* amorphous SiO2 film surface with an areal OH density of 4.1/nm², reaction Mo(CO)6 → Mo(CO)5* + CO at a full inhibitor layer of acetic acid (bound by AcOH + OH* → C2H3O2* + H2O; 3.4 per nm²), 1.45 nm² supercell: rev-vdW-DF2//r2SCAN+rVV10 (remark: not checked against measurements; one patch of a glass that a learned potential made; the slab has a lower form) apparent barrier (transition state vs. separated reactants) 0.97 eV, Ea from the adsorbed state 1.52 eV, inhibitor-induced shift in transition-state energy (inhibited minus uninhibited surface, each at its best site) 0.45 eV, final-state energy with products adsorbed, relative to reactants at infinite separation 0.65 eV, reaction energy from the separated reactants to the separated products 0.83 eV
* clean Ru(0001), reaction [C5H6O2]H* + Ru(EtCp)(NC4H4) → [C5H6O2]Ru(NC4H4)* + EtCpH (Ru(EtCp)(NC4H4) = (ethylcyclopentadienyl)(pyrrolyl)ruthenium) at a full inhibitor layer of acetylacetone (enol) (bound by Hacac → C5H7O2* + ½ H2; 2.5 per nm²), 1.57 nm² supercell: optB88-vdW//r2SCAN+rVV10 (remark: not checked against measurements; from a constrained structure, not a true saddle) apparent barrier (transition state vs. separated reactants) 2.72 eV, Ea from the adsorbed state 3.84 eV
* amorphous Si3N4, surface groups: 4.3 NH2/nm² + 4.3 NH/nm², reaction N-H* + Ru(tmm)(CO)3 → N-Ru(CO)3(tmm·H)* (Ru(tmm)(CO)3 = tricarbonyl(trimethylenemethane)ruthenium), 1.16 nm² supercell: r2SCAN+rVV10 (remark: this method missed its lab check on barriers; its edge-sharing tetrahedra may be unusually reactive; one patch of a glass that a learned potential made; the reference surface relaxed to a lower form; the saddle may be that of another motion; the slab has a lower form) apparent barrier (transition state vs. separated reactants) 0.37 eV